indium zinc oxide (amorphous, 1 In per 2 Zn), Zn atom (bonded to 5 O at 1.96 to 2.21 Å), undefected host, quenched structure no. 1 / DFT-r2SCAN (remark: such values missed their lab check; a learned potential made the glass) / ⁶⁷Zn quadrupole coupling C_Q (eQV_zz/h) 12.6 MHz / ηQ 0.73
indium zinc oxide (amorphous, 1 In per 1 Zn), Zn atom (bonded to 4 O; 2.59 Å from the defect) at an O vacancy holding two H (charge 0; as two H on metals; the missing O was bonded to 4 In; nearest metals In at 2.1 Å, In at 2.2 Å, In at 2.2 Å, In at 2.3 Å and Zn at 3.5 Å) / HSE06 on r2SCAN geometries (remark: such values missed their lab check; a learned potential made the glass) / ⁶⁷Zn quadrupole coupling C_Q (eQV_zz/h) 23.5 MHz
amorphous 1:3:6 indium-gallium-zinc oxide, Zn atom (bonded to 4 O; 2.89 Å from the defect) at interstitial H (charge -1; as a hydroxyl; nearest metals Zn at 2.3 Å, Zn at 2.4 Å, Ga at 2.4 Å, Zn at 2.7 Å and Zn at 2.9 Å) / DFT-r2SCAN (remark: such values missed their lab check; a learned potential made the glass; metals trap two of the electrons, and in HSE06 such forms are almost never as stable as charge +1) / ⁶⁷Zn quadrupole coupling C_Q (eQV_zz/h) 17.4 MHz / ηQ 0.71
amorphous InGaZnO₄ with a low mass density of 5.24 g cm⁻³, Zn atom (bonded to 3 O; to 4 O without the defect; 2.61 Å from the defect) at an O vacancy (charge 0; the missing O was bonded to 1 Ga and 3 Zn; nearest metals Ga at 1.6 Å, Zn at 1.7 Å, Zn at 2.5 Å, Zn at 2.6 Å and Zn at 3.7 Å) / DFT-r2SCAN (remark: such values missed their lab check; a learned potential made the glass) / ⁶⁷Zn quadrupole coupling C_Q (eQV_zz/h) -47.0 MHz / ηQ 0.71
amorphous 1:3:2 indium-gallium-zinc oxide, Zn atom (bonded to 5 O; to 6 O without the defect; 3.64 Å from the defect) at interstitial H (charge -1; as a hydroxyl; nearest metals Zn at 2.3 Å, Ga at 2.4 Å, Ga at 2.4 Å, In at 2.8 Å and In at 3.2 Å) / HSE06 on r2SCAN geometries (remark: such values missed their lab check; a learned potential made the glass; metals trap two of the electrons, and in HSE06 such forms are almost never as stable as charge +1; includes a lasting rearrangement of the glass) / ⁶⁷Zn quadrupole coupling C_Q (eQV_zz/h) 21.6 MHz
amorphous In-Ga-Zn oxide (In:Ga:Zn = 3:1:1), Zn atom (bonded to 4 O; 2.78 Å from the defect) at interstitial H (charge +1; as a hydroxyl; nearest metals Ga at 2.4 Å, Zn at 2.7 Å, Zn at 2.8 Å, Zn at 2.9 Å and Ga at 3.0 Å) / DFT-r2SCAN (remark: such values missed their lab check; a learned potential made the glass) / ⁶⁷Zn quadrupole coupling C_Q (eQV_zz/h) -22.1 MHz / ηQ 0.76
gallium zinc oxide (amorphous, 2 Ga per 1 Zn), Zn atom (bonded to 4 O and 1 H; to 5 O without the defect; 1.81 Å from the defect) at interstitial H (charge -1; as H on metal; nearest metals Zn at 1.7 Å, Zn at 1.8 Å, Zn at 1.9 Å, Ga at 3.1 Å and Ga at 3.5 Å) / DFT-r2SCAN (remark: such values missed their lab check; a learned potential made the glass; usually not the lowest form at this charge; includes a lasting rearrangement of the glass) / ⁶⁷Zn quadrupole coupling C_Q (eQV_zz/h) -14.6 MHz / ηQ 0.17
amorphous In-Ga-Zn oxide (In:Ga:Zn = 1:1:4), Zn atom (bonded to 4 O; 3.81 Å from the defect) at interstitial H (charge -1; as H on metal; nearest metals Ga at 1.6 Å, In at 2.2 Å, Zn at 2.5 Å, In at 3.4 Å and Ga at 3.5 Å) / DFT-r2SCAN (remark: such values missed their lab check; a learned potential made the glass; usually not the lowest form at this charge; includes a lasting rearrangement of the glass) / ⁶⁷Zn quadrupole coupling C_Q (eQV_zz/h) 14.3 MHz / ηQ 0.58
amorphous 2:1:2 indium-gallium-zinc oxide, Zn atom (bonded to 4 O at 1.91 to 2.01 Å), undefected host, quenched structure no. 2 / HSE06 on r2SCAN geometries (remark: such values missed their lab check; a learned potential made the glass) / ⁶⁷Zn quadrupole coupling C_Q (eQV_zz/h) 22.1 MHz
indium zinc oxide (amorphous, 2 In per 1 Zn), Zn atom (bonded to 4 O; 3.72 Å from the defect) at an O vacancy holding one H (charge -1; as H on metal; the missing O was bonded to 3 In and 1 Zn; nearest metals In at 1.8 Å, In at 2.0 Å, Zn at 2.1 Å, In at 3.2 Å and In at 3.4 Å) / HSE06 on r2SCAN geometries (remark: such values missed their lab check; a learned potential made the glass; it may ionize in a larger cell; metals trap two of the electrons, and in HSE06 such forms are almost never as stable as charge +1; includes a lasting rearrangement of the glass) / ⁶⁷Zn quadrupole coupling C_Q (eQV_zz/h) -34.5 MHz
amorphous 1:1:2 indium-gallium-zinc oxide, Zn atom (bonded to 4 O; 3.06 Å from the defect) at interstitial H (charge -1; as a hydroxyl; nearest metals Zn at 2.3 Å, Zn at 2.4 Å, In at 2.5 Å, Zn at 2.8 Å and Zn at 3.1 Å) / DFT-r2SCAN (remark: such values missed their lab check; a learned potential made the glass; metals trap two of the electrons, and in HSE06 such forms are almost never as stable as charge +1; the sign means little, as η is near 1) / ⁶⁷Zn quadrupole coupling C_Q (eQV_zz/h) 27.5 MHz / ηQ 0.99
amorphous 2:3:1 indium-gallium-zinc oxide, Zn atom (bonded to 5 O; 3.86 Å from the defect) at an O vacancy holding one H (charge -1; as H on metal; the missing O was bonded to 1 In, 2 Ga and 1 Zn; nearest metals Zn at 1.5 Å, Ga at 1.8 Å, Ga at 2.1 Å, Zn at 2.6 Å and In at 3.6 Å) / LAK on r2SCAN geometries (remark: such values missed their lab check; a learned potential made the glass; metals trap two of the electrons, and in HSE06 such forms are almost never as stable as charge +1; the sign means little, as η is near 1) / ⁶⁷Zn quadrupole coupling C_Q (eQV_zz/h) 18.8 MHz
amorphous In-Zn oxide (In:Zn = 1:5), Zn atom (bonded to 4 O; 2.25 Å from the defect) at an O vacancy (charge +2; the missing O was bonded to 4 Zn; nearest metals Zn at 1.9 Å, Zn at 2.3 Å, Zn at 2.3 Å, Zn at 2.6 Å and Zn at 3.1 Å) / HSE06 on r2SCAN geometries (remark: such values missed their lab check; a learned potential made the glass) / ⁶⁷Zn quadrupole coupling C_Q (eQV_zz/h) 29.7 MHz
amorphous 3:2:1 indium-gallium-zinc oxide, Zn atom (bonded to 4 O; 3.99 Å from the defect) at interstitial H (charge -1; as a hydroxyl; nearest metals Ga at 2.4 Å, In at 2.8 Å, In at 2.9 Å, In at 3.1 Å and Ga at 3.1 Å) / HSE06 on r2SCAN geometries (remark: such values missed their lab check; a learned potential made the glass; metals trap two of the electrons, and in HSE06 such forms are almost never as stable as charge +1; includes a lasting rearrangement of the glass) / ⁶⁷Zn quadrupole coupling C_Q (eQV_zz/h) 26.1 MHz
amorphous Ga-Zn oxide (Ga:Zn = 1:1), Zn atom (bonded to 4 O; 2.84 Å from the defect) at an O vacancy (charge +2; the missing O was bonded to 2 Ga and 2 Zn; nearest metals Ga at 1.8 Å, Ga at 2.4 Å, Zn at 2.5 Å, Zn at 2.8 Å and Zn at 2.8 Å) / DFT-r2SCAN (remark: such values missed their lab check; a learned potential made the glass; includes a lasting rearrangement of the glass) / ⁶⁷Zn quadrupole coupling C_Q (eQV_zz/h) -25.7 MHz / ηQ 0.57
amorphous 10:1:1 indium-gallium-zinc oxide, Zn atom (bonded to 4 O; 3.91 Å from the defect) at an O vacancy holding one H (charge -1; as H on metal; the missing O was bonded to 2 In and 1 Ga; nearest metals Ga at 2.0 Å, In at 2.7 Å, In at 3.0 Å, In at 3.1 Å and In at 3.4 Å) / DFT-r2SCAN (remark: such values missed their lab check; a learned potential made the glass; it may ionize in a larger cell; metals trap two of the electrons, and in HSE06 such forms are almost never as stable as charge +1; includes a lasting rearrangement of the glass) / ⁶⁷Zn quadrupole coupling C_Q (eQV_zz/h) 12.2 MHz / ηQ 0.72